First-principles data

[RPBE//rev-vdW-DF2] the reaction Mo((CH3)3CN)2Cl2(g) + 9 H2O2(g) → Mo(s) + 2 CH3CN(g) + 4 CO(g) + 2 HCl(g) + 14 H2O(g) (remark: this method missed its lab check, putting depositions too far uphill): electronic reaction energy = -20.41 eV, reaction free energy with each gas at 1 bar (200 °C) = -29.77 eV, reaction free energy with each gas at 1 bar (300 °C) = -31.54 eV, reaction free energy with each gas at 1 bar (400 °C) = -33.28 eV